Simulation summary

Within the RPA on parting layers (on PBEsol's orbitals, with r2SCAN+D4's spacing and relaxation), 1T-PtS₂ is found to have an exfoliation energy by the RPA of 21.9 meV/Å².

SnS, doped with 10^15 cm⁻³ Ag, grown at 500 °C with anion share 1 was studied in VASP (PBEsol), where its log10 of the holes per cm³ equals 19.69, its acceptor level equals 0.00140 eV and its supersaturation equals -0.707 eV.

GaAs–GaP alloy (50% GaP) doped with Be to 10^17.25 cm⁻³, grown at 600 °C, anion share 0.4 and a hydrogen partial pressure of 10^−1 bar, with a post-growth anneal at 475 °C was studied in VASP (PBEsol with hybrid band edges) (remark: in holes, at the solubility limit), where its log10 of the doping limit per cm³ equals 18.94.

Within r2SCAN meta-GGA, hexagonal KCu₂Si (P6₃/mmc) is found to have a density of 3.73 g/cm³, an energy above competing phases of 5 meV/atom, a cohesive energy of 3.41 eV/atom and a states at Fermi level of 0.41 per eV per atom.

Within optB86b-vdW, monoclinic BiICl₂ (C2/m) is found to have a volume of 35.2 Å³/atom.

Within band-to-band tunnelling in the simulated diode, from HSE06-matched PBE bands, a 0.7 µm layer of doped (1 × 10¹⁵/cm³) AlAs (remark: an upper limit) is found to have a log10 of the tunnelling current at breakdown of -20 A/cm².

Within r2SCAN+rVV10, the (010) surface of LaIr (Cmcm) is found to have a work function of 2.82 eV.

Within r2SCAN meta-GGA, rhombohedral CuMg₂O₂Cl (R3̄m) is found to have an energy of formation of -2.07 eV/atom.

Within r2SCAN meta-GGA, tetragonal K₃MgH₅ (P4/mmm) is found to have a net moment of 0.00 μB/atom.

AlOBr (Pca21) was studied in HSE06 hybrid DFT, where its calculated least direct gap equals 4.38 eV.

hexagonal Ba₃Al₅ (P6₃/mmc) was studied in r2SCAN meta-GGA, where its energy of formation equals -0.29 eV/atom.

NdCoGe3 (I4mm) was studied in r2SCAN meta-GGA, where its volume equals 18.1 Å³/atom.

orthorhombic K₂ZnO₂ (Ibam) was studied in r2SCAN meta-GGA, where its energy of formation equals -1.49 eV/atom.

The (010) surface plane of orthorhombic CsSrCu₈ (Cmcm) was studied in GGA-PBE, where its work function equals 1.69 eV.

Within r2SCAN meta-GGA, Ru2Al3 (I4/mmm) is found to have a net moment of 0.00 μB/atom.

Within r2SCAN meta-GGA, rhombohedral Pd₃In₅ (R3̄m) is found to have a density of 8.95 g/cm³, an energy above competing phases of 18 meV/atom, a cohesive energy of 3.54 eV/atom and a states at Fermi level of 0.36 per eV per atom.

The point defect La(Th) in tetragonal Th₅O₆Se₄ (I4/mmm) was studied in the study of a defect (r2SCAN, against HSE06's band edges), where its defect's formation energy in mid-gap, under the growth that favours it equals -0.01 eV.

The (111) surface of LaAuBi (F-43m) was studied in r2SCAN meta-GGA, where its surface energy equals 0.56 J/m2.

Within GGA-PBE, rhombohedral CsLuTh₃As₅ (R3m) is found to have an energy of formation of -1.20 eV/atom.

tetragonal LiBiS₂ (I4₁/amd) was studied in HSE06 hybrid DFT, where its calculated band gap equals 1.10 eV.

Within r2SCAN meta-GGA, the (100) surface plane of MgAgAs-type YAuPb is found to have a work function of 3.63 eV.

The (110) surface of TiRh2Cu (P4/mmm) was studied in r2SCAN meta-GGA, where its surface energy equals 2.35 J/m2.

Within r2SCAN+rVV10, the (111) surface plane of cubic CaPdBi (F4̄3m) is found to have a surface energy of 0.96 J/m2.

orthorhombic CaPd₆Tl (Pmma) was studied in r2SCAN meta-GGA, where its energy of formation equals -0.37 eV/atom.

Within r2SCAN+rVV10, the (101) surface plane of TiAl3-type Pd₃In (I4/mmm) is found to have a surface energy of 1.94 J/m2.

Within our DFT code (r2SCAN), Li-doped SnS (10^18.7 cm⁻³) grown at 300 °C with an anion share of 0.5 is found to have a log10 of the holes per cm³ of 19.04, an acceptor level of 0.00141 eV, a log10 of the solubility per cm³ of 19.89 and a supersaturation of -0.260 eV.

Within GGA-PBE, trigonal SrThRu₄ (P3̄m1) is found to have a net moment of 0.00 μB/atom.

Ca2HgN2 (I4/mmm) was studied in r2SCAN+rVV10, where its density equals 6.07 g/cm³, its energy above competing phases equals 38 meV/atom, its cohesive energy equals 3.68 eV/atom and its states at Fermi level equals 0.07 per eV per atom.

ZrNH (F-43m) (no spin) was studied in r2SCAN+rVV10, where its energy of formation equals -1.34 eV/atom.

The (011) surface of RhOF (P21/c) was studied in r2SCAN meta-GGA, where its surface energy equals 1.11 J/m2.

Within RPBE, the (011) surface plane of orthorhombic Ni₃B (Pnma) is found to have an adsorption energy of C by RPBE of 2.10 eV, an adsorption energy of O by RPBE of -0.11 eV and an adsorption energy of C less that of O by RPBE of 2.21 eV.

Within r2SCAN+rVV10, Ta2Se3 (R3m) is found to have an energy of formation of -0.89 eV/atom.